Calculated properties

When InZnPdRh [Cmm2] is calculated with PBEsol, the volume is 15.0 Å³/atom. We ran LDA (VWN) on TaSe$_{2}$H [R3m] (on the lattice of TaS2H) and found that its calculated direct gap E$_{g}$,dir is 2.023 eV. We ran HSEsol on B$_{2}$NP [P3m1] (+1% biaxial strain in the (10-10) plane) and found that its volume is 8.7 Å³/atom. When Ca$_{2}$HgNBi [P4/mmm] is calculated with TM, the electronic DOS in a window of about ±0.2 eV centered on the Fermi energy is 0.289 states/eV per atom. We ran HSE06 on CoCrTa$_{2}$ [I4/mmm] and found that its total magnetic moment per atom is 0.30 μB per atom. When Zn$_{4}$BeSe$_{2}$Te$_{3}$ [Cm] (at 3 GPa) is calculated with r2SCAN, the unit cell dimension a is 21.12 Å, the lattice constant b is 4.068 Å, the c-axis lattice parameter is 5.743 Å, the density ρ is 5.672 g cm⁻³, the ⟨d$_{NN}$⟩ is 2.415 Å and the distance from tellurium to the closest atom in its first coordination shell is 2.422 Å. When CsAlSe2 [C2/c] is calculated with r²SCAN+D3(BJ)-ATM, the hole conductivity effective mass (directional harmonic mean) is 1.517 m₀. In experiments on NbBiO4 (phase not stated), the band gap is 3.5 eV. When NbBiO$_{4}$ [P2/c] is calculated with evGW0@r²SCAN, the calculated band gap E$_{g}$ is 3.47 eV. We ran PET-OMat-S (machine-learned potential) on Ga$_{5}$N$_{4}$P [Imm2] and found that its volume is 13.3 Å³/atom. We ran HSE06 on NaSe [P$\bar{1}$] (on the lattice of NaS) and found that its calculated direct gap E$_{g}$,dir is 2.167 eV. When RuLuNaH$_{6}$ [F$\bar{4}$3m] is calculated with SCAN (remark: doubtful), the hole conductivity effective mass (directional harmonic mean) is 9.235 m₀. When AcCuF6 [C2/m] (at 10 GPa) is calculated with r²SCAN+rVV10, the calculated band gap E$_{g}$ is 2.00 eV. We ran PBEsol on W$_{2}$NiCoP$_{4}$ [P$\bar{3}$m1] (remark: without LO-TO splitting) and found that its top zone-centre optical mode is 401 cm^-1. When CdMgSSe [P-4m2] is calculated with PBEsol, the elastic constant C$_{13}$ is 47.77 GPa, the elastic constant C$_{33}$ is 62.84 GPa, the elastic constant C$_{44}$ is 23.34 GPa, the ν (Hill average) is 0.364, the aggregate compressional wave velocity V$_{P}$ is 4.311 km s⁻¹ and the polycrystalline shear wave velocity is 1.993 km s⁻¹. When Cd$_{2}$BeSeTe$_{2}$ [P3m1] is calculated with PET-OMAD-S (machine-learned potential), the heat of formation is -0.30 eV per atom. When zinc-blende SiGe [F$\bar{4}$3m] (+1.2% shear strain between [001] and [110]) is calculated with Tersoff (force field), the minimum optical phonon frequency ω$_{min}$ at the Γ point (imaginary modes negative) is 443.3 cm^-1.